| Compound | Symmetry | Method | Lowest zone-center optical phonon frequency (negative if imaginary) [cm⁻¹] |
|---|---|---|---|
| Ti2WCu | P4/mmm | PBEsol | 143.3 |
| Ti2Co3Al | Cmmm | PBEsol | 140.8 |
| Ir2PtNiAl4 | P4mm | PBEsol | 62.41 |
| CaGa2SiN4 | No. 121 | PBEsol | 191.9 |
| V4Ru3Co | No. 123 | MACE-MPA-0 (machine-learned potential) | 82.89 |
| Pt5Zn2Al | Pbam | PET-OMat-S (machine-learned potential) | 38.16 |
| Ga2SSeTe | No. 9 | MACE-MPA-0+D3(BJ) (machine-learned potential) | 52.96 |
| SrAuAg | No. 187 | LDA | 67.02 |
| Mg2HgZnTe4 | No. 156 | PET-MAD-S 1.6 (machine-learned potential) | 16.95 |
| Cs2GeBr6 | Fm-3m | PET-OMAD-S+D3(BJ) (machine-learned potential) | 50.08 |
| Co2Ni3 | I4/mmm | PBEsol | 133.8 |
| Ca2Sn2AsP | No. 99 | PET-OMAD-S (machine-learned potential) | 46.58 |
| CoPtCu4 | No. 164 | PET-OMat-S (machine-learned potential) | 45.65 |
| Co3Al2Si | No. 123 | PBEsol | 153.8 |
| FePt5 | No. 189 | MEAM (force field) | 86.39 |
| Cu3Sn2Bi | No. 194 | MACE-MPA-0 (machine-learned potential) | 33.83 |